When an O atom (bonded to 2 In and 1 Ga; 3.33 Å from the defect) at interstitial H (charge -1; as a hydroxyl; nearest metals Ga at 2.5 Å, Zn at 2.7 Å, In at 3.0 Å, In at 3.2 Å and Zn at 3.6 Å) in amorphous InGaZnO4 is calculated with r²SCAN (remark: such values missed their lab check; a learned potential made the glass; metals trap two of the electrons, and in HSE06 such forms are almost never as stable as charge +1; includes a lasting rearrangement of the glass), the ¹⁷O C_Q is 5.48 MHz and the EFG asymmetry parameter η is 0.71.